Simulation summary

Compound	Symmetry	Theory	Remark	Photon energy hν at the 1 per micron onset of direct absorption [eV]	Calculated absorption onset relative to the band gap [eV]	Photon energy hν at the 10 per micron onset of direct absorption [eV]	α_dir(589 nm) [per μm]	Photovoltaic efficiency limit of a 0.5 μm film from direct optical transitions [%]
monoclinic LiTlDyCl₅	C2/c	r2SCAN+rVV10 shifted to the HSE06 gap	4f levels left out	5.48	0.21	5.82	0.00	0.0
monoclinic KBiCl₄	C2/c	r2SCAN+rVV10 shifted to the HSE06 gap	-	4.88	0.04	4.96	0.00	0.0
CrPaTiO6	P-31c	r2SCAN+U shifted to the HSE06 gap	-	3.51	0.36	4.25	0.00	1.2
trigonal Sr₃OS₂	P-3m1	r2SCAN shifted to the HSE06 gap	-	3.96	0.49	4.21	0.00	0.0
KNaSnF6	Pna21	r2SCAN shifted to the HSE06 gap	-	8.11	0.23	8.53	0.00	0.0
orthorhombic Rb₂TeO₄	Ama2	r2SCAN shifted to the HSE06 gap	-	5.24	0.54	5.49	0.00	0.0
KGdZnSe3	Cmcm	r2SCAN+rVV10 shifted to the HSE06 gap	-	3.20	0.20	3.46	0.00	2.8
triclinic C₁₈H₁₄F₄I₂N₂S₂	P-1	r2SCAN+rVV10 shifted to the HSE06 gap	-	4.47	0.05	4.61	0.00	0.0
tetragonal Ba₅Gd₈Co₄O₂₁	I4/m	r2SCAN+U shifted to the HSE06 gap	-	3.97	0.33	5.16	0.00	0.1
orthorhombic PrBO₃	Pnma	r2SCAN shifted to the HSE06 gap	4f levels left out	6.56	0.21	7.46	0.00	0.0
triclinic C₂₀H₃₈N₂O₈	P-1	r2SCAN+rVV10 shifted to the HSE06 gap	-	6.39	0.07	6.48	0.00	0.0
Cs2NaTiF6	C2/m	r2SCAN+U shifted to the HSE06 gap	-	7.85	4.61	8.12	0.00	0.2
monoclinic TlSr₂YCl₈	P2/m	r2SCAN+rVV10 shifted to the HSE06 gap	-	5.18	0.09	6.02	0.00	0.0
Sr2NpO5(OH)	P1	r2SCAN shifted to the HSE06 gap	-	3.14	0.06	3.87	0.00	2.6
monoclinic CaSiO₃	C2/m	r2SCAN shifted to the HSE06 gap	-	7.19	0.53	7.93	0.00	0.0
triclinic C₉H₁₂Cl₂N₄	P-1	r2SCAN+rVV10 shifted to the HSE06 gap	-	4.78	0.13	5.25	0.00	0.0
tetragonal Ba₄Ga₂Te₂S₅	P4/mbm	r2SCAN+rVV10 shifted to the HSE06 gap	-	3.40	0.48	3.69	0.00	1.8
rhombohedral Ac₆UO₁₂	R-3	r2SCAN shifted to the HSE06 gap	-	4.32	0.72	4.91	0.00	0.2
VOBrCl	C2	r2SCAN+U+rVV10 shifted to the HSE06 gap	-	2.80	0.01	3.10	0.00	7.1
trigonal KYF₄	P3₁	r2SCAN shifted to the HSE06 gap	-	9.32	0.16	10.16	0.00	0.0
orthorhombic Lu₃O₂F₅	Pnma	r2SCAN shifted to the HSE06 gap	-	7.82	0.53	8.46	0.00	0.0
monoclinic Cu₂MgV₂O₈	C2/m	r2SCAN shifted to the HSE06 gap	-	3.97	0.31	4.13	0.00	0.1
Cs2Ag2ZrS4	C222	r2SCAN+rVV10 shifted to the HSE06 gap	-	3.68	0.59	3.87	0.00	0.5
orthorhombic PdP₂O₆	Pmna	r2SCAN shifted to the HSE06 gap	-	4.21	0.24	6.02	0.00	0.0
orthorhombic CaHf₂WO₈	Cmmm	r2SCAN shifted to the HSE06 gap	-	4.34	0.43	4.70	0.00	0.0
trigonal PbBAsO₅	P3₁	r2SCAN shifted to the HSE06 gap + spin-orbit coupling	-	5.15	0.20	5.24	0.00	0.0
triclinic Lu₃Y₅O₁₂	P1	r2SCAN shifted to the HSE06 gap	-	5.65	0.09	6.52	0.00	0.0
huntite-type NdAl₃(BO₃)₄	-	r2SCAN shifted to the HSE06 gap	4f levels left out	7.26	0.13	8.14	0.00	0.0
trigonal TmMgInBr₆	P-31c	r2SCAN+rVV10 shifted to the HSE06 gap	4f levels left out	4.11	0.24	4.25	0.00	0.0
orthorhombic Na₂Co(HPO₃)₂	P2₁2₁2₁	r2SCAN+U shifted to the HSE06 gap	-	5.10	0.19	5.90	0.00	0.0
monoclinic Rb₂HoYS₄	P2/m	r2SCAN+rVV10 shifted to the HSE06 gap	4f levels left out	3.90	0.67	3.96	0.00	0.1
monoclinic Cs₄HBr₂Cl	P2/m	r2SCAN+rVV10 shifted to the HSE06 gap	-	4.56	0.20	4.80	0.00	0.0